With r2SCAN+rVV10, we obtain for Mn1 P8 V1 in C2, #5 a computed VBM–CBM gap of 0.00 eV.

With r²SCAN, we obtain for In1 Li1 Ni1 Sn1 in F-43m, #216 a computed VBM–CBM gap of 0.00 eV.